Within rVV10, MoBr4 (molybdenum(IV) bromide) [C2/m] is found to have a G_VRH of 10.87 GPa, an aggregate Young's modulus Y (VRH) of 28.20 GPa, a largest on-site spin moment of 0.753 μ_B and a Poisson's ratio νH in the Hill approximation of 0.297. Within r2SCAN, A15 Mo3Ir is found to have a N(E) within ~0.4 eV of EF of 1.062 states/eV per atom. Within SevenNet-0+D3(BJ) (machine-learned potential), Rb at the Ba position (12-fold site) in Ba3SrNb2O9 [P-3m1] (1/9 substitution) is found to have a ΔE_sub of 3.58 eV. a (11-20)-oriented LiSnBr3 surface [R3c] (d_slab = 7.2 Å) was studied in r2SCAN (remark: doubtful: it includes the strain energy of another functional's geometry), where its γ_surf equals 0.13 J/m2.